Simulation summary

rev-vdW-DF2 on r2SCAN+rVV10 geometries predicts that one NO molecule on free-standing monolayer h-BN with a six-atom hole (one ring) whose 6 rim atoms each carry one H (remark: r2SCAN+rVV10 missed its lab check on the few such cases measured; bonds of the sheet break open; the molecule pulls one of the sheet's atoms from its place; one such state, which may not be the lowest) has an energy relative to the free gas (dissociated and chemisorbed) of -1.46 eV. HSE06-D3(BJ) on r2SCAN+rVV10 geometries gives free-standing porous graphene (one hexagon of six atoms removed, all 6 edge atoms singly H-terminated) with one N2 molecule on it (remark: r2SCAN+rVV10 missed its lab check on the few such cases measured; partly strain, at r2SCAN+rVV10's lattice constant) a saddle-point energy for passage through the sheet, referenced to the gas phase of 1.98 eV and a permeation barrier from the physisorbed state of 2.12 eV.